Computed values

hexagonal La2O3 (P-3m1), Si on La's site, charge 0, spin 1/2, about Cs symmetry, nucleus: La with 7 O at 2.33 to 2.84 Å, 3.8 Å from the atom with the most spin | DD-PBE0 on HSE06 geometries (remark: hardly checked against measurements for such a metal; this charge is never the stable one; probably depends on the cell's size; the orbital term is left out, and may be large; the isotropic part lacks core polarization) | A_iso(¹³⁹La) 60.6 MHz | lanthanum-139 axial hyperfine parameter b (with A∥ = a + 2b) 5.09 MHz